We ran MACE-MPA-0 (machine-learned potential) on CoFe3 (space group P4/mmm) and found that its cell volume per atom is 11.8 Å^3/atom.
We ran MACE-MPA-0 (machine-learned potential) on ζ′-GaAg2 and found that its cell volume per atom is 17.3 Å^3/atom.
We ran r2SCAN on NbWMoVO8 (space group Pmmm, orthorhombic) (remark: doubtful) and found that its cell volume per atom is 10.9 Å^3/atom.
When ordered Sn0.25Si0.25Ge0.5 (space group P3m1, trigonal) is calculated with PBE, the cell volume per atom is 26.1 Å^3/atom.